First-principles data

the reaction HCOOH* → HCO* + OH* on Ru(0001) precovered with 3.1 Me-amd per nm² (1.59 nm² cell, Me-amd: N,N'-dimethylacetamidinate) was studied in optB88-vdW//rev-vdW-DF2 (remark: the same calculation in rev-vdW-DF2 missed its lab check on clean surfaces' barriers), where its E_TS − E_IS, with the adsorbed reactant as initial state equals 0.53 eV. the reaction Rh(MeCp)(chd)* → Rh(MeCp)* + chd* on Rh(111) precovered with 7.6 CO per nm² (1.57 nm² cell, chd: 1,3-cyclohexadiene) was studied in optB88-vdW//rev-vdW-DF2 (remark: the same calculation in rev-vdW-DF2 missed its lab check on clean surfaces' barriers; the barrier may be too high, as the path starts above the reactants' lowest state), where its E_TS − E_IS, with the adsorbed reactant as initial state equals 1.16 eV. Within RPBE//rev-vdW-DF2, OCCH2CC(O)O(ads) → CH2CC(O)O(ads) + CO(ads) on Ir(100) is found to have an E_TS − E_IS, with the adsorbed reactant as initial state of 0.72 eV. the decomposition of surface-bound MoO2I2 to surface-bound MoOI2 and O on Mo(321) with 7.2 coadsorbed CH3 per nm² (slab cell with a surface area of 1.11 nm²) was studied in optB88-vdW//rev-vdW-DF2 (remark: the same calculation in rev-vdW-DF2 missed its lab check on clean surfaces' barriers; the layer rearranges into a higher form than its reference, and a lower one may exist; the saddle has no imaginary mode on a rigid slab; the search may have missed a lower arrangement of the layer), where its E_TS − E_IS, with the adsorbed reactant as initial state equals 0.58 eV. Within RPBE//rev-vdW-DF2, CuI dissociation (CuI* → Cu* + I*) on Al-terminated θ-CuAl2(001) carrying 6.2 preadsorbed C2H5 per square nanometre (slab cell with a surface area of 1.46 nm²) (remark: the surface itself rearranges; the layer rearranges into a higher form than its reference, and a lower one may exist; the layer has a lower arrangement that the search missed; the barrier may be too high, as the path starts above the reactants' lowest state; the saddle has no imaginary mode on a rigid slab) is found to have an E_TS − E_IS, with the adsorbed reactant as initial state of 0.69 eV. Within RPBE//rev-vdW-DF2, the reaction (EtCp)* → cyclo[C(CHCH3)CHCHCHCH]* + H* on Al-terminated NiAl(100) is found to have an E_TS − E_IS, with the adsorbed reactant as initial state of 0.93 eV. Within optB88-vdW//rev-vdW-DF2, the reaction Ru(C6H6)(chd)* → Ru(C6H6)* + chd* on Al/Ru-terminated RuAl(110) (chd: 1,3-cyclohexadiene) (remark: the same calculation in rev-vdW-DF2 missed its lab check; the path may rise further; only an estimate, as no saddle converged) is found to have an E_TS − E_IS, with the adsorbed reactant as initial state of 1.49 eV and an E_TS relative to the gas-phase reactant of 0.40 eV. the reaction NiCl2* → NiCl* + Cl* on Si-terminated NiSi2(111) precovered with 15.6 Si per nm² (1.15 nm² cell) was studied in RPBE//rev-vdW-DF2 (remark: an adsorbed state may be short-lived; it may split as it lands), where its E_TS − E_IS, with the adsorbed reactant as initial state equals 0.02 eV.